Q: What does r2SCAN+rVV10 give for 4H SiC (0001)A on top of rhombohedral Ba3Nb2O8 (0001)?
A: The ideal work of separation is 3.25 J/m², the smallest cross-interface atomic separation is 1.68 Å and the interface dipole potential step ΔV is 2.68 eV.

Q: What does r2SCAN+rVV10 with HSE06 band edges give for a SnO/MoSTe heterobilayer?
A: The conduction band offset ΔEc (positive if lower in MoSTe) is 1.11 eV.

Q: What does r2SCAN+rVV10 with HSE06 band edges give for P63/mmc MoSe2(0001) on Fm-3m CaO(100)?
A: The valence band offset ΔEv (positive if lower in CaO) is 0.187 eV and the conduction band offset ΔEc (positive if lower in CaO) is -3.72 eV.

Q: What does r2SCAN+rVV10 give for trigonal CdAs2O6 (10-12) on top of tetragonal SnO2 (100)?
A: The ideal work of separation is 1.04 J/m², the smallest cross-interface atomic separation is 1.99 Å and the interface dipole potential step ΔV is 0.197 eV.